Simulation summary

r2SCAN predicts that the (010) surface of Mg2SnS3 in Immm (13.7 Å film) has an E_vac − E_VBM of 4.40 eV. PBE0 gives Mg8 S7 Se1 in P3m1 a theoretical largest gap near EF of 4.514 eV and a theoretical electronic gap between occupied and empty levels of 4.514 eV. EAM (force field) gives L12 FeNi3 in Pm-3m (remark: doubtful: the cell and its end members may not have kept one structure) an enthalpy of mixing ΔH_mix with respect to pure Fm-3m iron and Fm-3m nickel of -102.6 meV atom⁻¹. PBE+D3(BJ) gives SnGeSe4 in C2/m a heat of formation of -0.24 eV atom⁻¹.